First-principles data

crystal & symmetry & system & expt. & functional & result \\
\hline
Cu1 Ga4 Pt1 & #123 & - & - & r2SCAN & mean atomic volume 16.7 A^3/atom \\
Pb1 Sn1 Te2 & #166 & - & - & HSE06 & calculated electronic band gap 0.66 eV \\
Hg1 Mg1 Te2 & #160 & - & - & r2SCAN+rVV10 & formation energy -0.58 eV/atom \\
N3 Sc2 Ti1 & #71 & spin-orbit: if heavy & - & anisotropic Eliashberg theory in r2SCAN & superconducting transition temperature from anisotropic Eliashberg theory in r2SCAN, including any correction for spin-orbit coupling 0.9 K \\
HgIn2S4 (mercury indium sulfide) & #227 & - & - & r2SCAN+rVV10 & κ_ph,a (300 K, r2SCAN BTE) 1.70 W/(m K); lattice thermal cond. κ_latt ∥ b (T = 300 K, r2SCAN, Boltzmann eq.) 1.70 W/(m K); c-axis lattice thermal conductivity at room temperature from the Boltzmann transport equation with r2SCAN 1.70 W/(m K); r2SCAN BTE mean free path Λ_50 at 50% thermal conductivity accumulation at room temperature 10.5 nm; κ_L (avg., isotopically pure, 300 K, r2SCAN-BTE) 1.70 W/(m K); Γ_4ph/Γ_total of heat-carrying phonons at room temperature (r2SCAN, BTE) 14.6 % \\
Li1 Sn2 Te3 & #164 & spin-orbit: if heavy & - & Ziman's formula (on r2SCAN's electron-phonon coupling, with PBEsol's spin-orbit correction) & r2SCAN phonon-limited temperature coefficient of resistivity α at room temperature with any correction for spin-orbit coupling 0.341 % per K \\
orthorhombic Pt3Si & - & - & Pt3Si (phase not stated): formation enthalpy -211 kJ/mol (298 K) & r2SCAN & formation energy -0.53 eV/atom \\
Cu2 Si2 Y1 & #139 & - & - & r2SCAN & mean atomic volume 15.6 A^3/atom \\